First-principles data

gas-phase ligand exchange Cu(acac)2 + Si2H6 → CuH(acac) + CH3C(O)CHC(CH3)OSiH2SiH3, acac: acetylacetonate by PW6B95-D3(BJ)//ωB97X-D3(BJ) (remark: not checked against measurements) → molar reaction enthalpy Δ_rH at T = 298 K 115.6 kJ/mol
abstraction reaction SiH2I2 + O → SiHI2 + OH in the gas phase by ωB97M-V//ωB97X-D3(BJ) → molar reaction enthalpy Δ_rH at T = 298 K -63.0 kJ/mol, reaction Gibbs free energy (T = 100 °C, p = 1 bar) -74.9 kJ/mol, reaction Gibbs free energy (T = 200 °C, p = 1 bar) -78.1 kJ/mol, reaction Gibbs free energy (T = 300 °C, p = 1 bar) -81.2 kJ/mol, reaction Gibbs free energy (T = 400 °C, p = 1 bar) -84.3 kJ/mol
the gas-phase ligand exchange NbI5 + SiCl4 → NbClI4 + SiCl3I by ωB97M-V//ωB97X-D3(BJ) (remark: not checked against measurements) → molar reaction enthalpy Δ_rH at T = 298 K 7.9 kJ/mol, reaction Gibbs free energy (T = 100 °C, p = 1 bar) 0.0 kJ/mol, reaction Gibbs free energy (T = 200 °C, p = 1 bar) -2.3 kJ/mol, reaction Gibbs free energy (T = 300 °C, p = 1 bar) -4.8 kJ/mol, reaction Gibbs free energy (T = 400 °C, p = 1 bar) -7.3 kJ/mol
gas-phase protolysis MoCp2Cl2 + HCOOH → Mo(HCOO)CpCl2 + CpH by PW6B95-D3(BJ)//ωB97X-D3(BJ) (remark: the same calculation in ωB97M-V missed its lab check on transition metals' reaction enthalpies) → molar reaction enthalpy Δ_rH at T = 298 K 59.6 kJ/mol